Computed values

MoSnTe4 [#10] by rev-vdW-DF2 -> density of electronic states g(E) within roughly 0.2 eV on either side of the Fermi level 0.667 states/eV per atom
Cr4MgS6 [#148] by GGA-PBEsol -> average volume per atom 15 Å3/atom
orthorhombic PdSi, ε_biax = +2.4% in the (010) plane, all other strains zero by GGA-PBEsol -> density of electronic states g(E) within roughly 0.2 eV on either side of the Fermi level 0.269 states/eV per atom, strain energy per atom 17.69 meV/atom, average of the two in-plane principal stresses (tension taken as positive) 7.808 GPa
InCl3, 2D form, lattice fixed to that of InBr3 by r²SCAN -> average nearest-neighbor distance 2.571 angstrom, height difference Δz between the highest and lowest atoms 2.841 angstrom, average of the 2 shortest interatomic distances from the Cl site 2.571 angstrom
Cd5HgSe6 [Cm], -2.4% uniaxial strain along [100] by GGA-PBEsol -> cell parameter a 15.56 angstrom, cell length b 4.350 angstrom, c-axis lattice parameter 10.37 angstrom, ρ 6.070 g/cm3, average nearest-neighbor distance 2.634 angstrom, shortest center-to-vertex distance in the Se coordination polyhedron 2.628 angstrom
Zr4CuLiSb6 [#121], -1% strain applied along the [110] axis by GGA-PBEsol -> density of electronic states g(E) within roughly 0.4 eV on either side of the Fermi level 0.559 states/eV per atom, uniaxial tensile stress (negative in compression) -0.680 GPa
KLaTi2O6 [Amm2] by GGA-PBEsol -> heat of formation -3.2 eV atom⁻¹
orthorhombic CaCl2 [#58] by HSE -> calculated bandgap 7.1 eV; vs experimental value: band gap 10.5 eV (single crystal, XPS and quantum yield)
ordered Ba0.5Ca0.5NbO3 [#44] by RPBE -> density of electronic states g(E) within roughly 0.2 eV on either side of the Fermi level 0.261 states/eV per atom
AlSc2N3 [#71] by optB88-vdW -> calculated direct band gap 1.641 eV
SbTaF8 [Cmmm] by PBE+D3(BJ) -> harmonic mean of the directional hole effective masses 1.948 mₑ
Ga2In4As3Sb3 [#5], -1.2% strain applied along the [001] axis by GGA-PBEsol -> average volume per atom 29 Å3/atom
Ni7Au [Fm-3m], on the lattice of CuNi7 by GGA-PBEsol -> K0 310 GPa
PdPtSe2S2, 2D form by HSE -> calculated direct band gap 2.319 eV
2H-AlCuO2, ε_biax = -3.6% in the (0001) plane, all other strains zero by GGA-PBE -> lowest zone-center optical phonon frequency (negative if imaginary) 71.96 cm⁻¹
zinc-blende Si0.5Ge0.5 by r²SCAN -> longitudinal sound velocity vl (polycrystalline) 6.659 km/s, transverse sound velocity vt of the polycrystalline aggregate 4.040 km/s, Debye characteristic temperature from elastic data 478.6 K
SbB3N4 [P-6m2] by DFT-LDA (remark: doubtful: it includes the strain energy of another functional's geometry) -> heat of formation 0.9 eV atom⁻¹
ordered Zr0.5Ti0.5N [#123], pressure: 6 GPa by GGA-PBE -> density of electronic states g(E) within roughly 0.2 eV on either side of the Fermi level 0.419 states/eV per atom, mean Fermi velocity ⟨vF⟩ 7.217 10⁵ m/s
KBaZrNbO6 [F-43m], +0.8% biaxial strain in the (001) plane by GGA-PBEsol -> static dielectric constant κ 285
CaCoO2 [P4/mmm], -2% uniaxial strain along [100] by PET-OMat-S (machine-learned potential) -> average volume per atom 12 Å3/atom
InCuAg2 [#31] by PET-OMAD-S (machine-learned potential) (remark: without LO-TO splitting) -> highest-frequency Γ mode without LO–TO splitting 184 cm⁻¹
Al2Ni2MgO7 [#15] by PBE+U -> maximum local spin moment 2.080 μB
ordered Hf0.5Zr0.5Se2 [#59] by GGA-PBE -> calculated bandgap 0.3 eV
Zr2BiKO6 [#12], biaxially strained by -0.75% in the (010) plane by r²SCAN -> calculated bandgap 3.4 eV